At the optB88-vdW//rev-vdW-DF2 level, the reaction CH3CH(CH3)NCCH3* → CH3CH(CH3)NCCH2* + H* on Ni/Si-terminated NiSi(111) (remark: the same calculation in rev-vdW-DF2 missed its lab check) shows an activation energy from the adsorbed reactant of 1.20 eV.
According to B2GP-PLYP-D3(BJ)//ωB97X-D3(BJ), the gas-phase dissociative ionization e⁻ + SnMe3(Me-amd) → SnMe3⁺ + Me-amd + 2 e⁻ (Me-amd: N,N'-dimethylacetamidinato) (remark: not checked against measurements) has a minimum energy thermochemically required for the reaction at 0 K of 9.58 eV.
According to optB88-vdW//PBE0-D3(BJ), the gas-phase reaction AlH2Cl → AlH + HCl (remark: the same calculation in ωB97M-V missed its lab check) has a reaction enthalpy at 298 K of 268.8 kJ mol⁻¹.
At the ωB97M-V/SMD//B3LYP-D4 level, aqueous acid attack by H3O⁺ on cluster-modeled MoO3 (MoO2(OH)-OMoO2OH) with hydrolytic Mo-O bond rupture (3 additional explicit water molecules, 1 M etchant, hydrolysis) (remark: this method missed its lab check; rough, as its top isn't a saddle; probably too high, as the hydronium must stay beside the bond; the metal has fewer neighbors than in many solids, so may react far more easily than its film; the metal may hold too few waters; ωB97M-V's barriers on metals are below measured ones; forms with a further bridge, which can be much lower, were left out) shows a Δ‡G at 25 °C (greatest increase from the reactants or any preceding local minimum) of 59.8 kJ mol⁻¹ and a log10 of the reaction rate per bond in 1/s from the Eyring equation at 25 °C with 1 M etchant of 2.3.
At the HSE06 level, a defect pair of the O self-interstitial and the O self-interstitial in low quartz (O2Si) (charge 0, spin 1, about C1 symmetry, nucleus: O with 2 Si at 1.62 Å, 2.78 Å from the atom with the most spin) shows an isotropic part of the ¹⁷O hyperfine tensor of -1.59 MHz, an electron–nuclear dipolar coupling constant T for ¹⁷O (A∥ = A_iso + 2T) of -0.65 MHz, a CQ(¹⁷O) of -5.64 MHz, a ηQ of 0.20, a spin density integrated over the atom's Voronoi cell of 0.004 electrons and a net p-electron spin within the atom's projector augmented-wave sphere of 0.003 electrons.
At the r2SCAN+rVV10 on r2SCAN geometries level, one impact of a neutral 75 eV Ar atom on pristine Si(100) in the p(2×2) asymmetric-dimer structure (θi = 0° from the normal, aim point 0.1 Å off the topmost Si, impact parameter b = 0.10 Å (top Si) and 1.82 Å (Si, 1.4 Å deep), T_slab = 0 K, at peak projectile force F_max) (remark: not checked against measurements; one trajectory, not a mean) shows a potential energy relative to the slab at rest and the projectile at infinity of 29.57 eV.
At the r2SCAN ΔSCF on r2SCAN+rVV10 geometries level, a C atom (in C4H12NSi; bonded to 3 H and N; one of 2 alike) of the adsorbed product of the step N-H* + SiMe2(NMe2)2 → N-SiMe2(NMe2)* + HNMe2 on β-Si3N4(0001) with 6.0 NH2 and 6.0 NH per nm² (coverage 0.67 per nm²) (remark: not checked against measurements; the product may have lower forms) shows a C 1s binding energy shift relative to C bonded to 3 H and one N in gas-phase SiMe2(NMe2)2 of -1.01 eV, a C 1s XPS binding energy shift due to initial-state effects, relative to C attached to 3 H and N in bis(dimethylamino)dimethylsilane (BDMADMS) vapor of -0.10 eV and a ΔE_final(C 1s) (screening part of the BE shift, vs C bonded to 3 H and N in gas-phase SiMe2(NMe2)2) of -0.91 eV.
At the optB88-vdW//rev-vdW-DF2 level, the dissociation of adsorbed RhI3 into adsorbed RhI2 and I on Rh(111) (remark: the same calculation in rev-vdW-DF2 missed its lab check) shows an activation energy from the adsorbed reactant of 0.16 eV and an ETS − E(gas-phase reactant) of -6.20 eV.
At the ωB97M-V//ωB97X-D3(BJ) level, the gas-phase dissociation EtPO3H2⁺ → CH3CH2P(O)OH⁺ + OH (parent molecule: ethylphosphonic acid) (remark: not checked against measurements) shows a D(0 K) of 2.38 eV.
According to r2SCAN-D4//ωB97X-D3(BJ), the gas-phase dissociative ionization e⁻ + PF2Cl → PF2⁺ + Cl + 2 e⁻ (remark: not checked against measurements) has a minimum energy thermochemically required for the reaction at 0 K of 12.71 eV.
According to rev-vdW-DF2, an ordered monolayer of the phosphonic acid C12H27O3P (R-PO(OH)2 → RPO3* + H2, R = dodecyl) on bare Au(111) surface (molecules packed at 3.43 per nm², 1 to a cell) (remark: this kind of calculation missed its lab check; without the herringbone reconstruction) has a monolayer thickness (top atom of the uncoated surface to top atom of the molecules, excluding H) of 13.1 Å.
According to r2SCAN+rVV10, the reaction [C6H6N]* + MoCl5 → Cl* + [C6H6N]MoCl4 at a full inhibitor layer of aniline (bound by aniline + OH* → C6H6N* + H2O; 4.2 per nm²), less one molecule per cell, on Cu2O(100) with a bridging OH density of 5.6 nm⁻², as a model of the native oxide on Cu (1.43 nm² supercell) (remark: not checked against measurements) has a final-state energy with products adsorbed, relative to reactants at infinite separation of -1.04 eV and an overall reaction energy, separated reactants to separated products of -0.46 eV.
According to r²SCAN, an In atom (neighbours O at 2.07, 2.10, 2.21, 2.21 and 2.27 Å; nearest metal Zn at 3.37 Å; 4.42 Å from the defect) at an O vacancy (charge +1; the missing O was bonded to 2 In and 2 Zn; nearest metals In at 1.8 Å, In at 2.3 Å, Zn at 2.5 Å, Zn at 2.9 Å and Zn at 2.9 Å) in indium zinc oxide (amorphous, 1 In per 3 Zn) (remark: a learned potential made the glass; it may ionize in a larger cell; this form is never the stable one in HSE06) has an integrated s spin density within the atom's PAW sphere of 0.003 electrons, an α minus β p-electron population in the atom's PAW sphere of 0.000 electrons and a d spin density integrated over the atom's PAW sphere of 0.000 electrons.
According to optB88-vdW//rev-vdW-DF2, the reaction CH3CH(CH3)NCH2* → CH3CH(CH3)NCH* + H* on Ni(111) (remark: the same calculation in rev-vdW-DF2 missed its lab check) has an activation energy from the adsorbed reactant of 0.32 eV and an ETS − E(gas-phase reactant) of -1.17 eV.
According to r2SCAN + transition-state theory, an O vacancy in amorphous Ga-Zn oxide (Ga:Zn = 1:5) (remark: a learned potential made the glass; not checked against measurements) has a standard deviation over samples of Ea for defect diffusion, charge state +2, T from 100 to 400 °C of 0.20 eV.
At the ωB97M-V//ωB97X-D3(BJ) level, the gas-phase reaction Hf(CH3O)(MeCp)2(CH3) + Si(NH2)4 → Hf(NHSi(NH2)3)(CH3O)(MeCp)2 + CH4 (second reactant: a molecular model of an amino group; surface modeled: silicon nitride) (remark: not checked against measurements) shows an enthalpy of reaction at 298 K of -101.7 kJ mol⁻¹, a Gibbs free energy change for the reaction at 100 °C and 1 bar of -86.6 kJ mol⁻¹, a Gibbs free energy change for the reaction at 200 °C and 1 bar of -81.4 kJ mol⁻¹, a Gibbs free energy change for the reaction at 300 °C and 1 bar of -75.8 kJ mol⁻¹ and a Gibbs free energy change for the reaction at 400 °C and 1 bar of -70.0 kJ mol⁻¹.